Calculated properties

crystal  symmetry  system  functional  remark  result  experiment
beta-SrBr2  -  -  derived from diffusion Monte Carlo on cohesion (with LDA's fixed nodes) and from the RPA on formation and cohesion (on r²SCAN's orbitals)  -  RPA underestimation of the cohesive energy 0.26 eV atom⁻¹  -
OsLaCl  P-3m1  -  r²SCAN+rVV10  -  density ρ 7.51 g/cm³; cohesive energy Ec 6.05 eV atom⁻¹; total density of states (TDOS) at EF 0.434 per eV per atom  -
MnMoSb2  Cm  -  r²SCAN+rVV10  -  average volume per atom 21.9 Å³/atom  -
TlKBr4  Pnna  (011) surface  r²SCAN+rVV10  -  surface energy γ 0.17 J m-2  -
AgScIr2O6  R3  -  r2SCAN meta-GGA  -  formation energy -1.37 eV atom⁻¹  -
ZrCu2O3  P-1  -  r2SCAN meta-GGA  -  average volume per atom 12.5 Å³/atom  -
Ni3YLa6Ca2N9  C2/m  (100) surface  r2SCAN meta-GGA  -  surface energy γ 0.65 J m-2  -
alpha-Bi2O3  P21/c  -  r2SCAN meta-GGA  -  formation energy -1.28 eV atom⁻¹  formation enthalpy -138 kcal/mol (298 K)
NbTiN2  P63/mmc  -  r2SCAN meta-GGA  the magnetic order is undecided  maximum magnetic moment on an individual atom 0.11 Bohr magnetons; magnetisation μ0M 0.05 T; magnitude of the spin polarisation of the Fermi-level density of states 2 %; magnetic energy difference ΔE = E_other − EFM (lowest-energy other order) 0.8 meV per magnetic atom  -
MgSO3·5H2O  P1  -  r²SCAN+rVV10  -  G 20 GPa; modulus of elasticity in tension 50 GPa  -
GaMn3Zr2  P63/mmc  double counting: fixed, bands: r2scan, kelvin: 600  r²SCAN+DMFT at 600 K with a fixed double counting, paramagnetic  -  paramagnetic DMFT band gap 0.0 eV; long-time local moment from DMFT 1.58 Bohr magnetons; instantaneous on-site magnetic moment m_inst (DMFT) 2.59 Bohr magnetons  -
SnZnSiO5  P-1  -  r²SCAN+rVV10  -  average volume per atom 11.7 Å³/atom  -
Bi2Mn2O3S2  I4/mmm  -  HSE06 hybrid DFT  -  HSE06-calculated average altermagnetic (AM) splitting of opposite-spin bands 0.575 eV  -
NiTh3N2  Cmcm  (101) surface, no spin  r2SCAN meta-GGA  -  work function 2.59 eV  -
PAt3O4  P4/n  -  r²SCAN+rVV10  -  magnetic moment 0.00 μB per atom  -
ZnCo2Fe  Fm-3m  (110) surface  r2SCAN meta-GGA  -  work function 4.73 eV  -
WBaF8  P21/c  -  r2SCAN meta-GGA  -  average volume per atom 14.7 Å³/atom  -
RhMnSi  Pnma  -  r2SCAN meta-GGA  -  G 77 GPa; modulus of elasticity in tension 198 GPa  -
FeW  P63/mmc  -  r2SCAN meta-GGA  -  magnetic moment 0.00 μB per atom  -
WCr3O6  R-3  -  r²SCAN+U  -  average volume per atom 11.1 Å³/atom  -
Bi2B9SeS8  P-3m1  -  r²SCAN+rVV10  -  density ρ 4.07 g/cm³; E_compound − E_competing phases 59 meV/atom; cohesive energy Ec 4.84 eV atom⁻¹  -
RuCrBa2O6  P-3m1  -  r2SCAN meta-GGA  -  calculated direct gap Eg^dir 0.75 eV  -
GeBi2Se  I4/mmm  -  r²SCAN+D4  -  magnetic moment 0.00 μB per atom  -
W3SiN5  P-31m  -  r2SCAN meta-GGA  -  formation energy -0.73 eV atom⁻¹  -
CuSn2O3  P21  no spin  r²SCAN+rVV10  -  average volume per atom 13.3 Å³/atom  -
FeKO2  R3  (3-2-12) surface  r2SCAN meta-GGA  perhaps lowered by a distortion  surface energy γ 0.72 J m-2  -
K2VO9Se2  Cc  -  r²SCAN+U+rVV10  -  density ρ 3.38 g/cm³; E_compound − E_competing phases 34 meV/atom  -
Hg4Po3Te  Pm  (110) surface  r²SCAN+rVV10  perhaps lowered by a distortion  surface energy γ 0.17 J m-2  -
Al2AgLiTe4  I-4  light: 450, lifetime: 1, gap: HSE06, bands: semilocal  AMSET (on r²SCAN's bands)  -  electron mobility in the cell 271.6 cm²/(V s); μh in the photovoltaic cell 64.8 cm²/(V s)  -
LuZn11  Pm-3m  -  r2SCAN meta-GGA  -  formation energy -0.20 eV atom⁻¹  -
Cu2Sn3SiN4  P3  -  r²SCAN+rVV10  -  average volume per atom 13.9 Å³/atom  -
RhN3O6  P63  -  r2SCAN meta-GGA  -  average volume per atom 14.3 Å³/atom  -